When GaN(0001) with a PtSn overlayer is calculated with r2SCAN meta-GGA, the areal energy density of the interface is 1.75 J m⁻².
When the GaAs$_{0.3125}$Sb$_{0.6875}$/Hg$_{0.0625}$Cd$_{0.9375}$Se interface on a (110) GaSb substrate is calculated with HSE06+SOC (remark: this method failed a lab check: barrier for electrons), the conduction band discontinuity ΔE$_c$ (positive if higher in Hg$_{0.0625}$Cd$_{0.9375}$Se) is -0.237 eV.
When F-43m ZnTe(110) on Ia-3 Dy2O3(110) is calculated with r²SCAN+rVV10 with HSE06 band edges (remark: 4f levels left out), the valence band discontinuity ΔE$_v$ (positive if higher in ZnTe) is 2.29 eV and the conduction band discontinuity ΔE$_c$ (positive if higher in ZnTe) is -1.17 eV.
When a vertical InSe/Mo$_{0.5}$W$_{0.5}$S$_2$ heterostructure of monolayers is calculated with r²SCAN+rVV10, the E$_{bind}$ is 14.42 meV Å⁻², the d$_{int}$ is 3.454 Å and the interface dipole is 0.015 eV.